Computed values

Crystal, Theory, Interface energy per unit area [J/m^2]
3C-SiC(110) with a NiSb overlayer, r²SCAN, 2.09
Ir on AlN(10-10), r²SCAN, 3.23